Simulation summary

crystal; space group; theory; energy of formation [eV/atom]
PuFeSi2; Cmcm, No. 63; r2SCAN; -0.5